Calculated properties

crystal & symmetry & case & method & Debye temperature from elastic constants [K] & experiment \\
\hline
HgCdBeS$_3$ & P3m1, no. 156 & - & DFT-PBEsol & 230.7 & - \\
BiSc$_2$LiO$_6$ & R3, no. 146 & R3 order with 12% unlike pairs & MACE-MPA-0 (machine-learned potential) & 386.3 & - \\
NiTiGe & P$\bar{6}$m2, no. 187 & - & DFT-PBEsol & 473.5 & - \\
CsHP$_2$MoO$_9$ & P2$_1$/c, no. 14 & - & DFT-PBEsol & 235.6 & - \\
Ni$_3$Hf & Pmmn, no. 59 & on the lattice of NbNi3 & DFT-r2SCAN & 391.1 & - \\
AlInCr2O8 & P-3m1 & - & DFT-PBEsol & 309.7 & - \\
Ga$_5$Te$_6$ & C2/m, no. 12 & - & DFT-r2SCAN & 230.6 & - \\
TaCo & P4/mmm & - & DFT-PBEsol & 289.7 & - \\
AlCo$_2$Ti$_2$ & Immm, no. 71 & - & DFT-PBEsol & 447.0 & - \\
Al & - & - & PET-MAD-S 1.6 (machine-learned potential) & 442.5 & Debye temperature 390 K (fcc, calorimetric) \\
SnSi$_5$ & P2/c, no. 13 & - & PET-OMat-S (machine-learned potential) & 458.8 & - \\
AlCoRuW & Pmmm, no. 47 & - & DFT (LDA) & 356.3 & - \\
NiCaSi$_2$ & R$\bar{3}$m, no. 166 & - & DFT-HSE06 & 478.4 & - \\
Nb2NiSb & P21/m & - & DFT-r2SCAN & 297.5 & - \\
AlSc$_2$Si$_2$ & Immm, no. 71 & - & DFT-PBEsol & 587.1 & - \\
W$_3$C & Pnma, no. 62 & on the lattice of Cr3C & DFT-PBEsol & 590.0 & - \\